r²SCAN run on NSe5Ti4 [No. 12] finished: cell volume per atom = 18.3 A^3/atom
r2SCAN+rVV10 run on BrGa3I2 [No. 63] finished: cell volume per atom = 31.3 A^3/atom
r²SCAN run on LuNiSi2 [No. 63] finished: cell volume per atom = 15.4 A^3/atom
r2SCAN+rVV10 run on BrHIRb [No. 6] finished: cell volume per atom = 36.6 A^3/atom
r²SCAN run on Au6Ca2Mg [No. 164] finished: cell volume per atom = 20.7 A^3/atom
r2SCAN+rVV10 run on Tl3AgU2Se6 [C2/m] finished: cell volume per atom = 28.3 A^3/atom
r²SCAN run on Au2Sr2Zn [No. 12] finished: cell volume per atom = 26.2 A^3/atom
r²SCAN run on Al4Au4Ca3 [No. 71] finished: cell volume per atom = 20.5 A^3/atom
r²SCAN run on Al2CuGaSc4 [No. 166] finished: cell volume per atom = 18.7 A^3/atom
r²SCAN run on Mn2NbPt [No. 123] finished: cell volume per atom = 15.0 A^3/atom
r²SCAN run on Au6In2Mn [No. 136] finished: cell volume per atom = 18.1 A^3/atom
r²SCAN run on CaF6HgK2 [No. 14] finished: cell volume per atom = 16.9 A^3/atom
r²SCAN run on MgPd3Sc4 [No. 123] finished: cell volume per atom = 18.8 A^3/atom
r²SCAN run on BaAl2 [P4/nmm] finished: cell volume per atom = 29.3 A^3/atom
r2SCAN+rVV10 run on Cl8H2TlU [No. 2] finished: cell volume per atom = 27.7 A^3/atom
r²SCAN run on Pt5Ta4Zn [No. 123] finished: cell volume per atom = 15.7 A^3/atom